According to PBEsol, rutile TiO2 with 1 Mg for Ti and 1 O vacancy in 8 formula units (lowest arrangement found, (110) film clamped to the lattice of RuO2, space group P1) (remark: not checked against measurements; for one orientation of the dopants) has a lowest zone-center optical phonon (23-atom cell, no LO-TO splitting) of 46 cm-1 and a highest zone-center optical phonon (23-atom cell, no LO-TO splitting) of 845 cm-1.
At the PBEsol level, perovskite LaLuO3 ((001) film at +1% biaxial strain, space group P21/m) (remark: not checked against measurements) shows a lowest zone-center optical phonon (20-atom cell, no LO-TO splitting) of 75 cm-1 and a highest zone-center optical phonon (20-atom cell, no LO-TO splitting) of 631 cm-1.
According to PBEsol, anatase TiO2 with 1 Sn for Ti in 8 formula units ((101) film at 0% biaxial strain, space group P-42m) (remark: not checked against measurements) has a lowest zone-center optical phonon (24-atom cell, no LO-TO splitting) of 62 cm-1 and a highest zone-center optical phonon (24-atom cell, no LO-TO splitting) of 804 cm-1.
At the PBEsol level, (Mg, Sb) co-doped rutile TiO₂ with 1 Mg and 2 Sb on Ti sites in 8 formula units (most stable configuration found, fully relaxed cell, orthorhombic Imm2) (remark: not checked against measurements; its symmetry isn't settled; a negative frequency is imaginary) shows a lowest zone-center optical phonon (24-atom cell, no LO-TO splitting) of -4 cm-1 and a highest zone-center optical phonon (24-atom cell, no LO-TO splitting) of 797 cm-1.
At the PBEsol level, rock-salt MgO with 4 Be for Mg in 16 formula units (one quasi-random cell, (111) film clamped to the lattice of NbN, space group P1) (remark: not checked against measurements; the rock-salt cell is probably only metastable; the rock-salt cell is far from its ideal form; for one orientation of the dopants) shows a lowest zone-center optical phonon (32-atom cell, no LO-TO splitting) of 102 cm-1 and a highest zone-center optical phonon (32-atom cell, no LO-TO splitting) of 910 cm-1.
According to PBEsol, perovskite CaTiO3 with 1 Al for Ti and 1 interstitial H in 8 formula units (lowest arrangement found, stress-free, space group P1) (remark: not checked against measurements) has a lowest zone-center optical phonon (41-atom cell, no LO-TO splitting) of 60 cm-1 and a highest zone-center optical phonon (41-atom cell, no LO-TO splitting) of 3263 cm-1.
At the PBEsol level, anatase TiO2 with 2 Y for Ti and 2 F for O in 8 formula units (lowest arrangement found, stress-free, space group P-1) (remark: not checked against measurements; the anatase cell is partly reconstructed) shows a lowest zone-center optical phonon (24-atom cell, no LO-TO splitting) of 52 cm-1 and a highest zone-center optical phonon (24-atom cell, no LO-TO splitting) of 829 cm-1.
At the PBEsol level, TiO₂ (rutile) ((111) film strained 50% of the way to the lattice of RhO2, space group Imma) (remark: not checked against measurements) shows a lowest zone-center optical phonon (24-atom cell, no LO-TO splitting) of 21 cm-1 and a highest zone-center optical phonon (24-atom cell, no LO-TO splitting) of 809 cm-1.
According to PBEsol, anatase TiO2 with 1 In for Ti and 1 F for O in 8 formula units (lowest arrangement found, stress-free, space group Cmm2) (remark: not checked against measurements) has a lowest zone-center optical phonon (24-atom cell, no LO-TO splitting) of 58 cm-1 and a highest zone-center optical phonon (24-atom cell, no LO-TO splitting) of 819 cm-1.
According to PBEsol, Zn-substituted perovskite SrTiO₃ (1 Zn on Sr sites per 4 formula units) (stress-free, space group Pm) (remark: not checked against measurements) has a lowest zone-center optical phonon (20-atom cell, no LO-TO splitting) of 89 cm-1 and a highest zone-center optical phonon (20-atom cell, no LO-TO splitting) of 802 cm-1.
At the PBEsol level, Al-doped rutile TiO₂ with 2 Al replacing Ti and 1 O vacancy per 16 formula units ((110) film, biaxial strain ε = 0%, minimum-energy configuration among those sampled, Cm space group) (remark: not checked against measurements; for one orientation of the dopants) shows a lowest zone-center optical phonon (47-atom cell, no LO-TO splitting) of 65 cm-1 and a highest zone-center optical phonon (47-atom cell, no LO-TO splitting) of 883 cm-1.
According to PBEsol, anatase-type TiO₂ doped with 1 Ti-site La and 1 O-site F per 16 formula units (most stable configuration found, stress-free, Pm symmetry) (remark: not checked against measurements) has a lowest zone-center optical phonon (48-atom cell, no LO-TO splitting) of 53 cm-1 and a highest zone-center optical phonon (48-atom cell, no LO-TO splitting) of 889 cm-1.